Computed values

Formula	Symmetry	System	Method	Remark	Result
tetragonal perovskite TiPbO₃	-	-0.5% biaxial strain in the (001) plane	PET-MAD-S 1.6 (machine-learned potential)	doubtful: it relaxed to a cell whose proportions differ from the given one's by over 8%	E(ε) − E(0) 0.249 meV per atom; average in-plane stress (σxx + σyy)/2 (tensile > 0) -0.551 GPa
Ni₄Co₂FeMn	C2/m	-2.4% uniaxial strain along [001]	MEAM (force field)	-	E(ε) − E(0) 4.766 meV per atom; σ (uniaxial, tension positive) -5.873 GPa
Cs4PbSnSe6	Cm	+3% biaxial strain in the (001) plane, other dimensions held	GGA-PBE	-	E(ε) − E(0) 4.649 meV per atom; average in-plane stress (σxx + σyy)/2 (tensile > 0) 0.559 GPa
ordered Cd₀.₂₅Zn₀.₅Hg₀.₂₅Se₀.₅Te₀.₅	Cmm2	+4.5% shear strain between [010] and [100]	Stillinger-Weber (force field)	-	E(ε) − E(0) 3.426 meV per atom; shear stress 0.869 GPa